compound; method; remark; ΔE_sub of Li relative to the most stable Li state there [eV]; energy of the Li–vacancy complex on Rh sites above the most stable Li configuration there [eV]; energy of the Li interstitial/interstitialcy relative to the lowest-energy Li configuration there [eV]
diffusive transport of lithium in the bulk of rhodium; RPBE; the same calculation in r2SCAN missed its lab check; 0.00; 1.68; 3.03